At the rev-vdW-DF2 level, SiH2Br2(a) → SiH2Br(a) + Br(a) on the Mo(110) facet (remark: this method missed its lab check; it probably has a faster way to split; further bonds break past the saddle) shows an intrinsic activation energy of the surface step, from the adsorbed reactant of 0.08 eV and a transition-state energy referenced to the vapor-phase reactant of -2.64 eV. At the optB88-vdW//rev-vdW-DF2 level, CH2NC(CH3)NC(a) → CHNC(CH3)NC(a) + H(a) on the Ru(0001) facet (remark: the same calculation in rev-vdW-DF2 missed its lab check) shows an intrinsic activation energy of the surface step, from the adsorbed reactant of 0.36 eV.